Calculated properties

crystal & symmetry & functional & result \\
\hline
Ga3ZrCl7 & Cm & r2SCAN+rVV10 & m_e* along b 2.0 mₑ; electron effective mass along [100] 5.0 mₑ; out-of-plane (⊥ ab) electron effective mass m* 15 mₑ \\
Ca2LaAg3 & Cmmm & DFT-r2SCAN & La 5d orbital occupancy per atom 2.6; mean energy of the filled lanthanum 5d states measured from the Fermi level -1.70 eV; La 4f orbital occupancy per atom 0.1; mean energy of the filled lanthanum 4f states measured from the Fermi level -1.74 eV; Ag 4d orbital occupancy per atom 9.8; mean energy of the filled silver 4d states measured from the Fermi level -5.05 eV \\
SrMgAu4Al2 & R-3m & DFT-r2SCAN & (ρλ)_max (worst transport axis) 28.6 ×10⁻¹⁶ Ω m² \\
CuBe2GaS4 & I-42m & DFT-HSE06 & calculated direct gap E_g^dir 3.57 eV; calculated band gap in the presence of spin-orbit coupling 3.40 eV \\